When KScTe2O8 in C2/c is calculated with DFT-r2SCAN, the K-site V_zz is -0.73 ×10²¹ V/m², the EFG asymmetry (K) is 0.19, the magnitude of the K quadrupole coupling constant is 1.06 MHz, the highest K NQR frequency is 0.532 MHz, the Sc-site V_zz is -1.86 ×10²¹ V/m² and the EFG asymmetry (Sc) is 0.11.

We ran DFT-r2SCAN on Ni3Ir13 in Amm2 and found that its average atomic basin volume of nickel from Bader analysis is 10.0 Å3 and its average atomic basin volume of iridium from Bader analysis is 14.5 Å3.

When AuTi3N2 in P63/mmc is calculated with DFT-r2SCAN, the Im ε_inter at ħω = 0.5 eV is 54, the Im ε_inter at ħω = 0.75 eV is 56, the Im ε_inter at ħω = 1 eV is 48, the Im ε_inter at ħω = 1.25 eV is 38, the Im ε_inter at ħω = 1.5 eV is 31 and the Im ε_inter at ħω = 2 eV is 20.

When K2MnS3 in Cmcm is calculated with r2SCAN+rVV10, the atomic volume is 24.6 Å3/atom.